Task: estimate the LAK on r²SCAN geometries result for an In atom (bonded to 6 O; 2.73 Å from the defect) (the higher in coupling of 2 such) at interstitial H (charge -1; as a hydroxyl; nearest metals In at 2.6 Å, In at 2.7 Å, In at 2.7 Å, In at 2.7 Å and In at 2.9 Å) in amorphous In2O3 (remark: such values missed their lab check, which had only other elements; a learned potential made the glass; it may ionize in a larger cell; metals trap two of the electrons, and in HSE06 such forms are almost never as stable as charge +1).
Answer: ¹¹⁵In NQCC (C_Q) 195 MHz

Q: What does DD-r²SCAN give for Au on Si's site next to N on Si's site in diamond cubic Si [Fd-3m] (net spin 1 μB at charge +1 and 2 μB at charge 0) (remark: the spin is unsure; the carrier changes its orbital on the way; from an extrapolated curve; such barriers missed their lab check, and real ones can be far lower)?
A: The ΔE_b for hole capture, q = 0 (classical, from potential energy curves along the configuration coordinate) is 0.01 eV.

Q: What does HSE06 hybrid DFT give for a defect pair of a substitutional Ca impurity at the Al site and a H interstitial defect in wurtzite AlN [P63mc, #186] (defect charge +1, electron spin 1/2, point symmetry ~C1)?
A: The N↑ − N↓ summed over all Al atoms is 0.00 electrons, the N↑ − N↓ summed over all Ca atoms is 0.05 electrons, the N↑ − N↓ summed over all H atoms is 0.00 electrons and the N↑ − N↓ summed over all N atoms is 0.95 electrons.

Q: What does r²SCAN ΔSCF on r²SCAN+rVV10 geometries give for a C atom (in C6H16HfN2; bonded to 3 H and N; one of 2 alike) of the adsorbed product of the step O-H* + O-Hf(NEtMe)3* → (O)2Hf(NEtMe)2* + HNEtMe (earlier: Hf(NEtMe)4 binds at O-H and loses NEtMe as HNEtMe) on hydroxylated monoclinic ZrO2(001), with 7.5 bridging OH per nm² (coverage 0.93 per nm²) (remark: its lab check passed, but had no case like this; the product may have lower forms)?
A: The BE(C 1s) relative to E_vac of the surface prior to adsorption (single-line experimental calibration) is 290.68 eV.

Task: estimate the optB86b-vdW on r²SCAN geometries result for dissolved Cd in RuAl [Pm-3m] (rich limits set by the pure elements or spontaneous vacancies, ignoring other compounds) (remark: the same calculation in r2SCAN missed its lab check; this route is in doubt).
Answer: equilibrium activation energy for diffusion by the Ru vacancy mechanism, relative to its most stable site (Ru-rich limit) 3.81 eV, equilibrium activation energy Q for diffusion via Al vacancies in the Ru-rich limit, measured from its lowest-energy site 5.91 eV, equilibrium activation energy Q for diffusion via Ru vacancies in the Al-rich limit, measured from its lowest-energy site 2.55 eV and equilibrium activation energy for diffusion by the Al vacancy mechanism, relative to its most stable site (Al-rich limit) 9.68 eV

Task: estimate the PBEsol on HSE06 geometries result for a defect pair of a substitutional N impurity at the O site and a substitutional N impurity at the O site in rutile GeO2 (charge 0, spin 1, about C2h symmetry, nucleus: O with 3 Ge at 1.88 to 1.92 Å, 2.69 Å from the atom with the most spin, mean of 4 alike).
Answer: a_iso(¹⁷O) -2.38 MHz, anisotropic ¹⁷O hyperfine coupling constant b (A∥ = a + 2b) -2.32 MHz, ¹⁷O NQCC 7.47 MHz and N↑ − N↓ in the atom's Voronoi cell 0.026 electrons

Q: What does HSE06 on r²SCAN+rVV10 geometries give for the polar Pca2₁ phase of Hf0.5Zr0.5O2 with 6.25 cat.% La and H on 3.12% of anion sites (unstressed, one Hf15Zr15La2O62H2 SQS, +P to −P along the lowest unconstrained path located, 32 f.u. switched)?
A: The theoretical E_gap (at the transition state) is 5.37 eV.

Task: estimate the HSE06 hybrid DFT result for interstitial Cl in amorphous InGaZnO4 (cooled at 3 K/ps) (at a site where it rests at charge -1 as a chloride ion, with Cl bonded to Ga at 2.43 Å, In at 2.60 Å, Zn at 2.71 Å, Fermi level at the conduction band minimum, against ½Cl2) (remark: a learned potential made the glass; not checked against measurements; one site in one model; includes a lasting rearrangement of the glass).
Answer: energy of formation for charge state -1 -0.78 eV

Q: What does rev-vdW-DF2 give for the band of the symmetric Co-C stretch of CH bonded to two C and Co (one mode per cell) at the reacting site after the step CoCp(CO)2 → Co(C5H5)(CO)* + CO* on uncovered (110) face of molybdenum (supercell cross-section 1.1 nm²) (remark: the product may have lower forms)?
A: The average length of the stretching bonds is 2.087 angstrom.

Task: estimate the r²SCAN+rVV10 result for the reaction N-SiH2(NMe2)* + NH3 → N-SiH2(NH2)* + HNMe2 (co-reactant's ligand exchange; following N-H* + SiH2(NMe2)2 → N-SiH2(NMe2)* + HNMe2; the grafted Si is bonded to one NH of the surface) on (0001) face of β-Si3N4 bearing 6.0 NH2 and 6.0 NH per 100 Å² (slab area 1.50 nm² per cell).
Answer: energy of the slab's highest occupied state with respect to vacuum after reaction and desorption of any gaseous byproduct -4.30 eV, energy of the slab's lowest unoccupied state relative to the vacuum level after reaction and removal of any gas-phase product -0.53 eV and Δμ_⊥ per cell after the step vs. the surface before it (positive outward, any gas product removed) 0.07 e Å

Q: What does RPBE on rescaled r²SCAN geometries give for the V_Co–I complex in CoSi [P213, #198] (6 Co and 7 Si around I, with one Si hop giving V_Si + Si_Co) (remark: not checked against measurements; the small cell strains the interstitial, raising its energy)?
A: The interstitial I–vacancy binding energy without zero-point correction (positive = attractive) is 3.27 eV and the I–vacancy binding energy (relative to interstitial I, positive for attraction, with r2SCAN ZPE correction) is 3.26 eV.

Q: What does r²SCAN+rVV10 with HSE06 band edges give for a Cr interstitial defect in BiSbTe3 [P2/m, #10] (ordered alloy, chemical potentials referenced to the elemental phases) (remark: an unsure finite-size correction; a lower state may be missing; not checked against measurements)?
A: The midgap formation energy is 0.51 eV and the most stable charge state with the Fermi level at midgap is 1 e.

Task: estimate the r²SCAN+rVV10//rev-vdW-DF2 result for the bond-breaking step H2O2* → OOH* + H* on oxygen-precovered rhodium (111), 11.9 O nm⁻² (cell cross-section 1.01 nm^2) (remark: the same calculation in rev-vdW-DF2 missed its lab check on clean surfaces' barriers; the layer rearranges into a higher form than its reference, and a lower one may exist; an adsorbed state may be short-lived; the slab's lower magnetic state isn't used).
Answer: activation barrier for the back reaction starting from separately adsorbed products 0.25 eV

Q: What does PBEsol ΔSCF on r²SCAN+rVV10 geometries give for an Al atom (bonded to C and 2 Cl, and to 2 O of the surface) of intact adsorbed AlMeCl2 on hydroxylated monoclinic HfO2(-111), with 2.3 terminal OH and 2.3 bridging OH per nm² (coverage 0.76 per nm²) (remark: not checked against measurements; a bond of the surface opens)?
A: The core-level Al 2p3/2 binding-energy shift (relative to Al bonded to C and 2 Cl in gaseous AlMeCl2) is -2.58 eV.

Q: What does HISS give for a defect pair of a Ga monovacancy and a H interstitial defect in monoclinic Ga2O3 (Ga sublattice position coordinated by 4 O atoms, mean separation 1.84 Å, total spin magnetization 1 μB (charge state -1), 0 μB (charge state -2), metastable state of the -2 defect) (remark: such values missed their lab check)?
A: The PL band width W(0 K) for electron capture by the -1 state is 0.60 eV.

Q: What does harmonic transition-state theory on RPBE//rev-vdW-DF2 give for the elementary step SiH3CH3(ads) → SiH2CH3(ads) + H(ads) on CH3-precovered (7.6 nm⁻²) δ-Ni2Si(100) with Ni termination, indexed in the b < a < c setting (cell cross-section 1.05 nm^2) (remark: the layer rearranges into a higher form than its reference, and a lower one may exist; the search may have missed a lower arrangement of the layer; getting through the layer probably has a higher barrier)?
A: The log10 γ (reaction probability per gas-phase collision with the surface, no blocking by the layer, 300 °C) is -19.6.

Task: estimate the transition-state theory on rev-vdW-DF2//r²SCAN+rVV10 result for the etch step *NH + HBr(g) → Br (on 3 Mo) + *NH-H (HBr splitting its H-Br bond; once the site has reacted with 1 HBr) on bare β-Mo2N(001) (1.44 nm² cell) (remark: not checked against measurements; a barrierless path may exist; a higher saddle may lie on the way; a lower path may exist; its electronic state is in doubt; r2SCAN+rVV10's magnetism here may be an artefact; the saddle covers only a later part of the step; the surface is metastable, as it has a lower form).
Answer: common logarithm of k in s⁻¹ from the starting state of the path, 25 °C -11.9, common logarithm of k in s⁻¹ from the starting state of the path, 250 °C -1.2 and common logarithm of k in s⁻¹ from the starting state of the path, 600 °C 4.5

Task: estimate the PBEsol on HSE06 geometries result for a defect pair of a substitutional Ag impurity at the Zn site and a substitutional Si impurity at the Zn site in wurtzite ZnO (charge +2, spin 1/2, about C1 symmetry, nucleus: Zn with 4 O at 1.94 to 2.13 Å, 3.39 Å from the atom with the most spin).
Answer: C_Q(⁶⁷Zn) 20.5 MHz and N↑ − N↓ in the atom's Voronoi cell 0.009 electrons

Task: estimate the HSE06 on r²SCAN+rVV10 geometries result for In-substituted polar orthorhombic HfO2 with In on 6.25% of cation sites and 1.56% of the O sites vacant to compensate it (ε = -2% (biaxial), (001) film, Hf30In2O63 SQS supercell, uniform P reversal along the tetragonal-mediated path).
Answer: theoretical E_gap (at the transition state) 5.21 eV

Q: What does r²SCAN+rVV10 give for one triplet O2 molecule in non-crystalline SiOₓ of composition x = 1.75 (Si40O70 cell) (at one cell's bottleneck, in a ring of 7 Si and 6 O atoms, centred 2.16 Å from the nearest atom of the undisturbed glass, closest contact O to O 2.48 Å) (remark: not checked against measurements; the glass is a bond-switching model; the search can miss sites where the gas takes an electron or reacts)?
A: The activation energy for permeation, from the gas phase to the top of the easiest path through the glass is 0.79 eV, the overall diffusion barrier along the optimal minimum-energy path (MEP) through the glass, referenced to the lowest-energy site is 1.14 eV and the ΔZPE (permeation barrier) is 0.05 eV.

Q: What does DD-r²SCAN give for a defect pair of a substitutional N impurity at the O site and a substitutional Y impurity at the Al site in alpha-Al2O3 (ground-state configuration in each charge state) (remark: not checked against measurements)?
A: The relaxation volume in charge state 0 is 15.4 Å^3.

Q: What does HSE06 hybrid DFT give for a Si vacancy with added H near the interface of SiO2 on 4H-SiC(11-20) (4H-SiC side, 2.3 Å from interface no. 1) (remark: one site in one model; the defect moves or rebonds away from this site; a broken-symmetry spin state; the passivant doesn't stay bonded at the defect; its rebonding leaves an atom further out short of a bond; its depth differs with its charge; not checked against measurements)?
A: The E_b(H) at constant q = 0 (vs. free H atom, E_b > 0 means bound) is 3.72 eV.

Q: What does G0W0@ωB97X-D3(BJ)//ωB97X-D3(BJ) give for gaseous As(NMe2)3 (name: tris(dimethylamino)arsine)?
A: The binding energy of the occupied level numbered 19 from the HOMO, degenerate sets counted once is 20.0 eV.

Q: What does spin-polarized r²SCAN+rVV10 on geometries relaxed without spin give for a tetragonal PbTiO3(001) thin film (space group P4mm) with rhodium (001) top and bottom electrodes shorted together (16 cation planes thick, ending in TiO2 below and PbO above, fcc Rh strained to fit the film, abrupt single-domain model) (remark: not checked against measurements)?
A: The energy difference between polarization states (up minus down) is -0.87 J/m².